With GGA-PBEsol, we obtain for Pb3SSe2SnTe [Pmmm] an a-axis lattice constant of 4.307 Å, a unit-cell parameter b of 6.113 Å, a c lattice constant of 8.631 Å, a volumetric mass density of 7.732 g cm⁻³ and a mean distance to the closest neighbouring atom of 2.994 Å.
With GGA-PBE, we obtain for InGa2N3 [P63mc] (-1% biaxial strain in the (0001) plane) an a-axis lattice constant of 3.302 Å, a c lattice constant of 16.49 Å, a volumetric mass density of 6.319 g cm⁻³, a mean distance to the closest neighbouring atom of 1.988 Å, a distance from nitrogen to the closest atom in its first coordination shell of 1.941 Å and a longest N–X distance (X = first-shell neighbor) of 2.193 Å.
With GGA-PBE, we obtain for La5O9Y [P3m1] (+2.4% isotropic strain within the (0001) plane) an a-axis lattice constant of 3.992 Å, a c lattice constant of 17.86 Å, a volumetric mass density of 6.247 g cm⁻³, a mean distance to the closest neighbouring atom of 2.428 Å, a distance from lanthanum to the closest atom in its first coordination shell of 2.382 Å and a longest La–X distance (X = first-shell neighbor) of 2.718 Å.
Calculations on GeMgN2 [P3m1] with GGA-PBEsol yield an a-axis lattice constant of 3.209 Å, a c lattice constant of 5.369 Å, a volumetric mass density of 4.333 g cm⁻³, a mean distance to the closest neighbouring atom of 1.875 Å, a distance from germanium to the closest atom in its first coordination shell of 1.758 Å and a longest Ge–X distance (X = first-shell neighbor) of 1.758 Å. When GeMgN2 (Pna21) is measured, the density is 4.41 g/cm³ (X-ray density, X-ray powder diffraction).
Calculations on ordered W0.5Mo0.5O3 [P4cc] (at p = 5 GPa) with GGA-PBEsol yield an a-axis lattice constant of 5.104 Å, a c lattice constant of 7.801 Å, a volumetric mass density of 6.141 g cm⁻³, a mean distance to the closest neighbouring atom of 1.814 Å, a distance from molybdenum to the closest atom in its first coordination shell of 1.719 Å and a longest Mo–X distance (X = first-shell neighbor) of 1.884 Å.
Calculations on CuFeO2Rb [C2/m] with PBE+U yield an a-axis lattice constant of 14.65 Å, a unit-cell parameter b of 3.558 Å, a c lattice constant of 8.011 Å and an angle β between the conventional lattice vectors a and c of 113.0 degrees.
With GGA-PBE, we obtain for As2Ga3InN2 [Pm] (ε_[010] = +1%, uniaxial) an a-axis lattice constant of 6.160 Å, a unit-cell parameter b of 3.745 Å, a c lattice constant of 6.435 Å, a volumetric mass density of 5.614 g cm⁻³, a mean distance to the closest neighbouring atom of 2.126 Å and a distance from indium to the closest atom in its first coordination shell of 2.299 Å.
Calculations on ZrPtS4 [P2/m] with PBE+D3(BJ) yield an a-axis lattice constant of 5.626 Å, a unit-cell parameter b of 3.608 Å, a c lattice constant of 5.826 Å, a volumetric mass density of 5.829 g cm⁻³, a mean distance to the closest neighbouring atom of 2.449 Å and an angle β between the conventional lattice vectors a and c of 92.91 degrees.